First-principles data

| Compound | Case | Theory | Remark | Energy change from the stoichiometric interface (relative to N2 at 0 K, uncorrected) [eV per N added] |
|---|---|---|---|---|
| short-circuited metal-insulator-metal stack (metal: Pt(111), insulator: wurtzite Al0.67Sc0.33N(0001)) | 8 cation planes thick, ordered alloy with zigzag chains of the rarer cation, fcc Pt strained to fit the film, abrupt single-domain model, with 2/3 N added for each outermost cation at its top interface, polarized toward the top interface | PBEsol on r²SCAN+rVV10 geometries | not checked against measurements; includes any change in the interface's reconstruction | 0.50 |